compound	case	method	remark	result
amorphous InGaZnO4	In atom (bonded to 5 O; 2.78 Å from the defect) at an O vacancy (charge +2; the missing O was bonded to 2 In, 1 Ga and 1 Zn; nearest metals Ga at 2.1 Å, In at 2.4 Å, Zn at 2.6 Å, In at 2.8 Å and Zn at 3.2 Å)	HSE06 on r2SCAN geometries	such values missed their lab check, which had only other elements; a learned potential made the glass; includes a lasting rearrangement of the glass	quadrupole coupling C_Q of ¹¹⁵In 383 MHz
amorphous InGaZnO_x (In/Ga/Zn molar ratio 2/1/2)	In atom (bonded to 6 O; 2.87 Å from the defect) at interstitial H (charge +1; as a hydroxyl; nearest metals In at 2.5 Å, Ga at 2.7 Å, In at 2.7 Å, In at 2.9 Å and Ga at 2.9 Å)	LAK on r2SCAN geometries	such values missed their lab check, which had only other elements; a learned potential made the glass	quadrupole coupling C_Q of ¹¹⁵In -184 MHz
amorphous In-Zn oxide (In:Zn = 1:3)	In atom (bonded to 5 O; 3.69 Å from the defect) at an O vacancy (charge 0; the missing O was bonded to 1 In and 3 Zn; nearest metals Zn at 1.7 Å, In at 1.9 Å, Zn at 2.1 Å, Zn at 2.4 Å and Zn at 3.2 Å)	DFT-r2SCAN	such values missed their lab check, which had only other elements; a learned potential made the glass; it may ionize in a larger cell	quadrupole coupling C_Q of ¹¹⁵In 173 MHz; field-gradient asymmetry η 0.30
amorphous ternary oxide containing indium and gallium in a mole ratio of 3 to 1	In atom (bonded to 5 O; to 6 O without the defect; 2.15 Å from the defect) at an O vacancy (charge 0; the missing O was bonded to 3 In; nearest metals In at 1.7 Å, In at 2.0 Å, In at 2.1 Å, In at 3.7 Å and In at 3.7 Å)	LAK on r2SCAN geometries	such values missed their lab check, which had only other elements; a learned potential made the glass; the structure isn't a minimum in HSE06; it may ionize in a larger cell	quadrupole coupling C_Q of ¹¹⁵In -154 MHz
amorphous InGaZnO_x (In/Ga/Zn molar ratio 10/1/1)	In atom (bonded to 6 O; 2.66 Å from the defect) at interstitial H (charge -1; as a hydroxyl; nearest metals In at 2.6 Å, Ga at 2.7 Å, In at 2.7 Å, In at 2.7 Å and In at 2.8 Å)	LAK on r2SCAN geometries	such values missed their lab check, which had only other elements; a learned potential made the glass; it may ionize in a larger cell; metals trap two of the electrons, and in HSE06 such forms are almost never as stable as charge +1	quadrupole coupling C_Q of ¹¹⁵In 201 MHz
amorphous InGaZnO_x (In/Ga/Zn molar ratio 3/1/2)	In atom (bonded to 6 O at 2.13 to 2.28 Å), pristine, quenched model 7	LAK on r2SCAN geometries	such values missed their lab check, which had only other elements; a learned potential made the glass	quadrupole coupling C_Q of ¹¹⁵In 74 MHz
amorphous In-Ga-Zn oxide (In:Ga:Zn = 4:2:3)	In atom (bonded to 5 O; 2.78 Å from the defect) at interstitial H (charge -1; as a hydroxyl; nearest metals In at 2.3 Å, In at 2.5 Å, Zn at 2.5 Å, In at 2.6 Å and In at 2.8 Å)	DFT-r2SCAN	such values missed their lab check, which had only other elements; a learned potential made the glass; metals trap two of the electrons, and in HSE06 such forms are almost never as stable as charge +1	quadrupole coupling C_Q of ¹¹⁵In 343 MHz; field-gradient asymmetry η 0.38
amorphous InGaZnO_x (In/Ga/Zn molar ratio 3/1/1)	In atom (neighbours O at 2.08, 2.12, 2.17, 2.17 and 2.18 Å; nearest metal In at 3.24 Å; 2.22 Å from the defect) at an O vacancy (charge +2; the missing O was bonded to 2 In and 1 Ga; nearest metals Ga at 1.9 Å, In at 2.2 Å, In at 2.2 Å, In at 3.4 Å and In at 3.8 Å)	LAK on r2SCAN geometries	such values missed their lab check, which had only other elements; a learned potential made the glass; includes a lasting rearrangement of the glass	quadrupole coupling C_Q of ¹¹⁵In -115 MHz; field-gradient asymmetry η 0.44
amorphous InGaZnO_x (In/Ga/Zn molar ratio 2/2/1)	In atom (bonded to 4 O at 2.02 to 2.12 Å), pristine, quenched model 3	r2SCAN with semicore states	such values missed their lab check, which had only other elements; a learned potential made the glass	quadrupole coupling C_Q of ¹¹⁵In 373 MHz
amorphous ternary oxide containing indium and gallium in a mole ratio of 1 to 2	In atom (bonded to 5 O at 2.03 to 2.29 Å), pristine, quenched model 1	r2SCAN with semicore states	such values missed their lab check, which had only other elements; a learned potential made the glass	quadrupole coupling C_Q of ¹¹⁵In 398 MHz
amorphous In-Ga oxide (In:Ga = 1:1)	In atom (bonded to 5 O; 3.99 Å from the defect) at interstitial H (charge -1; as a hydroxyl; nearest metals Ga at 2.3 Å, In at 2.5 Å, In at 2.8 Å, In at 3.1 Å and In at 3.4 Å)	LAK on r2SCAN geometries	such values missed their lab check, which had only other elements; a learned potential made the glass; metals trap two of the electrons, and in HSE06 such forms are almost never as stable as charge +1; includes a lasting rearrangement of the glass	quadrupole coupling C_Q of ¹¹⁵In 178 MHz
amorphous ternary oxide containing indium and zinc in a mole ratio of 1 to 5	In atom (bonded to 5 O; 2.84 Å from the defect) at interstitial H (charge -1; as H on metal; nearest metals Zn at 1.6 Å, Zn at 1.7 Å, Zn at 2.7 Å, Zn at 2.8 Å and In at 2.8 Å)	HSE06 on r2SCAN geometries	such values missed their lab check, which had only other elements; a learned potential made the glass; usually not the lowest form at this charge	quadrupole coupling C_Q of ¹¹⁵In -121 MHz